Calculated properties

formula & space group & case & functional & remark & formation energy [eV] \\
\hline
rock-salt GaN & - & neutral vacant N site, 32-atom supercell, Ga-rich conditions & MACE-MPA-0 (machine-learned potential) & - & 2.45 \\
Rh$_{3}$LaB$_{2}$ & P6/mmm & neutral Rh-on-B antisite, 36-atom host supercell, chemical potentials taken from the elemental phases & DFT-PBE & - & 1.73 \\
K$_{2}$SbNbO$_{6}$ & Pmm2 & neutral vacant Sb site, 40-atom host supercell, chemical potentials taken from the elemental phases & DFT-r2SCAN & doubtful: it includes the strain energy of another functional's geometry & 12.91 \\
LuThAl6 & P-6m2 & neutral C interstitial, 24-atom cell, from the pure elements & DFT-PBEsol & - & 1.13 \\
Mo$_{4}$SSe$_{7}$ & Pm & neutral interstitial Mo, 24-atom host supercell, chemical potentials taken from the elemental phases & PBE+D3(BJ) & - & 2.51 \\
NbTaK$_{2}$O$_{6}$ & P4/mmm & neutral vacant O site (next to 2 Ta), 30-atom host supercell, chemical potentials taken from the elemental phases & DFT-PBE & doubtful: it includes the strain energy of another functional's geometry & 5.67 \\
KLiTa2O6 & R3 & neutral K interstitial, 30-atom cell, from the pure elements & SevenNet-0 (machine-learned potential) & - & -0.14 \\
In$_{2}$SeS & P$\bar{3}$m1 & neutral vacant S site, 32-atom host supercell, chemical potentials taken from the elemental phases & PBE+D3 & doubtful: it includes the strain energy of another functional's geometry & 2.46 \\
NiCo$_{3}$Si$_{8}$ & Cmmm & neutral vacant Co site (site 2 of 2), 24-atom host supercell, chemical potentials taken from the elemental phases & DFT (LDA) & doubtful: it includes the strain energy of another functional's geometry & 3.11 \\
Y$_{2}$TeSe & R$\bar{3}$m & neutral vacant Se site, 28-atom host supercell, chemical potentials taken from the elemental phases & DFT-PBEsol & - & 4.27 \\
β-Si3N4 & P63/m & neutral N vacancy (site 2 of 2), 28-atom cell, Si-rich & PET-OMat-S (machine-learned potential) & - & 2.92 \\
ZnCdTe$_{2}$ & P3m1 & neutral interstitial Te, 36-atom host supercell, chemical potentials taken from the elemental phases & SevenNet-0 (machine-learned potential) & - & 1.04 \\
MoWS$_{4}$ & P$\bar{6}$m2 & neutral vacant S site (next to 3 W), 24-atom host supercell, chemical potentials taken from the elemental phases & PET-MAD-S 1.6+D3(BJ) (machine-learned potential) & - & 3.73 \\
Pb3SSeTe & P3m1 & neutral Pb vacancy (next to 3 S and 3 Se), 24-atom cell, from the pure elements & PET-MAD-S 1.6 (machine-learned potential) & - & 1.73 \\
CuMg$_{3}$O$_{4}$ & Pm$\bar{3}$m & neutral vacant Cu site, 32-atom host supercell, chemical potentials taken from the elemental phases & AM05 & doubtful: it includes the strain energy of another functional's geometry & 0.45 \\
Al$_{2}$AsP & P$\bar{4}$m2 & neutral As-on-P antisite, 32-atom host supercell, chemical potentials taken from the elemental phases & vdW-DF-cx & doubtful: it includes the strain energy of another functional's geometry & 0.22 \\
Ti$_{3}$Se$_{4}$Te$_{2}$ & P$\bar{3}$m1 & neutral vacant Ti site (next to 6 Te), 36-atom host supercell, chemical potentials taken from the elemental phases & DFT (LDA) & doubtful: it includes the strain energy of another functional's geometry & 3.56 \\
ReNCl4 & I4 & neutral Cl vacancy, 24-atom cell, from the pure elements & DFT-r2SCAN & doubtful: it includes the strain energy of another functional's geometry & 1.35 \\
Al$_{3}$InC$_{3}$ & P$\bar{6}$m2 & neutral vacant C site (4-fold site), 28-atom host supercell, chemical potentials taken from the elemental phases & LAK & doubtful: it includes the strain energy of another functional's geometry & -0.94 \\
ZrAs$_{2}$ & Pnma & neutral vacant As site (8-fold site), 24-atom supercell, Zr-rich conditions & DFT-PBE & - & -0.12 \\
Ge$_{7}$Sn & P3m1 & neutral vacant Ge site (site 3 of 7), 32-atom supercell, Ge-rich conditions & DFT-PBE & doubtful: it includes the strain energy of another functional's geometry & 0.77 \\
Mg3CdF8 & P2/m & neutral F vacancy (site 3 of 4), 24-atom cell, from the pure elements & DFT-r2SCAN & doubtful & 5.35 \\
full-Heusler FeCo$_{2}$Si & - & neutral vacant Co site, 32-atom host supercell, chemical potentials taken from the elemental phases & PET-OMat-S (machine-learned potential) & - & 0.87 \\
spinel In$_{2}$CdO$_{4}$ & - & neutral vacant Cd site, 28-atom host supercell, chemical potentials taken from the elemental phases & PW91 & doubtful: it includes the strain energy of another functional's geometry & 5.63 \\
Tc$_{2}$ThSi$_{2}$ & I4/mmm & neutral Si-on-Tc antisite, biaxially strained by +1.6% in the (001) plane (ordered-cell indices), supercell of 25 atoms, chemical potentials of the pure elements & DFT-PBEsol & - & 0.59 \\
KCl & Immm & neutral vacant K site, Cl-rich chemical potentials, 32 atoms per supercell, biaxial ε$_{∥}$ = -1% in (110) & DFT-r2SCAN & - & 1.39 \\
β-Ge$_{3}$N$_{4}$ & - & neutral vacant Ge site, 28-atom supercell, Ge-rich conditions & DFT (LDA) & - & 10.03 \\
Cd$_{4}$MgSe$_{3}$Te$_{2}$ & Cm & neutral vacant Se site (next to 4 Cd), 30-atom host supercell, chemical potentials taken from the elemental phases & DFT-r2SCAN & - & 3.04 \\
TaTiSi$_{4}$ & Amm2 & neutral Ti-on-Si antisite (site 3 of 4), 30-atom host supercell, chemical potentials taken from the elemental phases & PET-OMAD-S (machine-learned potential) & - & 0.57 \\
ZrHf$_{3}$O$_{8}$ & Amm2 & neutral vacant O site (site 3 of 6), 24-atom host supercell, chemical potentials taken from the elemental phases & DFT-r2SCAN & - & 6.54 \\
Al5PAs4 & I-4 & neutral Al vacancy (next to 4 As), 30-atom cell, from the pure elements & PET-OMat-S (machine-learned potential) & - & 4.15 \\
Pd$_{5}$La & P6/mmm & neutral vacant Pd site (6-fold site), 36-atom supercell, Pd-rich conditions & MACE-MPA-0 (machine-learned potential) & - & 1.08 \\